Simulation summary

When an Ag2B2SeS3(001) slab in C2 (top layer Ag, then Se, from the bulk band edges) is calculated with HSE06 hybrid DFT, the electron affinity is 2.60 eV.
We ran HSE06 hybrid DFT on a wurtzite-stannite Cu2CdGeS4(110) slab (top layer CdS, then CuS, from the bulk band edges) and found that its electron affinity is 3.82 eV.
We ran HSE06 hybrid DFT on a Na2MnGeO4(011) slab in Pc (top layer a half-occupied layer of Na, then O, from the bulk band edges) and found that its electron affinity is 2.32 eV.
We ran r2SCAN meta-GGA on the (102) surface of CuHg2GaS4 in I-4 (ending in S over CuHg2GaS2, from the bulk band edges) and found that its electron affinity is 5.24 eV.
In the lab, SiC (phase not stated) shows an electron affinity of 4 eV. When a 57R-SiC(10-11) slab in R3m (top layer SiC, then SiC, SiC and Si2C2, from the bulk band edges) is calculated with r2SCAN meta-GGA, the electron affinity is 3.67 eV.
When a Sr6Bi2AsP(10-1) slab in P21/c (top layer 2 Sr, then Sr, from the bulk band edges) is calculated with HSE06 hybrid DFT, the electron affinity is 2.12 eV.
We ran HSE06 hybrid DFT on the (100) surface plane of minyulite (KAl2(PO4)2(OH)·4H2O) (top layer H, then O, from the bulk band edges) and found that its electron affinity is 0.65 eV.
When a Gd2W4O15(001) slab in P-1 (top layer 2 O, then 2 W, from the bulk band edges) is calculated with r2SCAN meta-GGA, the electron affinity is 5.49 eV.
When a Na2LiGaAs2(130) slab in Cmce (top layer Na, then As, Na, LiGa, As, Na and As, from the bulk band edges) is calculated with HSE06 hybrid DFT, the electron affinity is 1.85 eV.
When a Ba3CaSb2O9(100) slab in C2/c (top layer a half-occupied layer of O, then a half-occupied layer of O and O, from the bulk band edges) is calculated with r2SCAN meta-GGA, the electron affinity is 1.98 eV.
We ran r2SCAN meta-GGA on a NbFeSb half-Heusler(110) slab (top layer NbFeSb, then NbFeSb, from the bulk band edges) and found that its electron affinity is 3.53 eV.
When a Ge7Si25(001) slab in P1 (top layer Ge3Si, then 4 Si, from the bulk band edges) is calculated with HSE06 hybrid DFT, the electron affinity is 4.04 eV.
When the (100) surface of CdGeN2 in Pna21 (ending in N over CdGe, from the bulk band edges) is calculated with r2SCAN meta-GGA, the electron affinity is 4.48 eV.
We ran HSE06 hybrid DFT on a Cu2CdSiSe4(001) slab in I-42m (top layer a half-occupied layer of Cu, then 2 Se, from the bulk band edges) and found that its electron affinity is 3.84 eV.
When an Ag2Al2Se3S(110) slab in C2 (top layer Se, then Al, from the bulk band edges) is calculated with HSE06 hybrid DFT, the electron affinity is 4.08 eV.
When a CoRuF6(01-12) slab in R-3 (top layer a half-occupied layer of F, then 2 F, CoRu, 2 F, 2 F and 2 F, from the bulk band edges) is calculated with HSE06 hybrid DFT, the electron affinity is 6.27 eV.
We ran r2SCAN+rVV10 on a CaB3O3(OH)5·H2O(001) slab in P-1 (top layer H, then H and O3H2, from the bulk band edges) and found that its electron affinity is 0.71 eV.
When a DyMn2O5(100) slab in Pbam (top layer 2 O, then Dy, from the bulk band edges) is calculated with HSE06 hybrid DFT (remark: 4f levels left out), the electron affinity is 3.34 eV.
We ran r2SCAN meta-GGA on an Y3VO7(110) slab in C2221 (top layer O, then 2 O, from the bulk band edges) and found that its electron affinity is 4.77 eV.
When a calcium ferrite-type SrSc2O4(100) slab (top layer Sr, then O, from the bulk band edges) is calculated with r2SCAN meta-GGA, the electron affinity is 0.25 eV.
We ran HSE06 hybrid DFT on a PbZrO3(110) slab in I4/mcm (top layer O, then Zr2O2, from the bulk band edges) and found that its electron affinity is 2.35 eV.
We ran r2SCAN+rVV10 on a K3AsS4(001) slab in Pnma (top layer a half-occupied layer of S, then 2 K, KS, 2 S, As, As, 2 S, KS, 2 K and 2 S, from the bulk band edges) and found that its electron affinity is 2.20 eV.
When the (100) surface of AgFe(SeO3)2 in Pna21 (ending in O over O, Se, O and Ag, from the bulk band edges) is calculated with HSE06 hybrid DFT, the electron affinity is 6.77 eV.
We ran HSE06 hybrid DFT on a CdBeO2(102) slab in I-42d (top layer O, then Cd2Be2O2, from the bulk band edges) and found that its electron affinity is 4.08 eV.
When the (001) surface of SnSe5 in C2/m (ending in Se over Se and Se, from the bulk band edges) is calculated with r2SCAN+rVV10, the electron affinity is 5.15 eV.
We ran r2SCAN+rVV10 on a trigonal FeGa2S4(0001) slab (top layer S, then Ga, from the bulk band edges) and found that its electron affinity is 3.89 eV.
When a Ba2MnTaO6(001) slab in I4/mmm (top layer a half-occupied layer of Ba, then O, from the bulk band edges) is calculated with r2SCAN+U, the electron affinity is 2.57 eV.
When a beta-SeO2(100) slab (top layer a half-occupied layer of SeO, then O, from the bulk band edges) is calculated with r2SCAN+rVV10, the electron affinity is 3.20 eV.
We ran HSE06 hybrid DFT on a CsOH·3H2O(100) slab in P21/c (top layer 2 H, then 2 O, from the bulk band edges) and found that its electron affinity is 0.53 eV.
When the (100) surface of Sr2YGaS5 in Cmc21 (ending in Sr2YGaS5 over Sr2YGaS5, from the bulk band edges) is calculated with r2SCAN meta-GGA, the electron affinity is 3.17 eV.
When a Sr2FeNbO6(100) slab in Fm-3m (top layer Sr2O2, then FeNbO4, from the bulk band edges) is calculated with r2SCAN+U, the electron affinity is 1.69 eV.
We ran r2SCAN meta-GGA on the (11-1) surface of CsSbO2 in C2/c (ending in O over Sb, from the bulk band edges) and found that its electron affinity is 2.14 eV.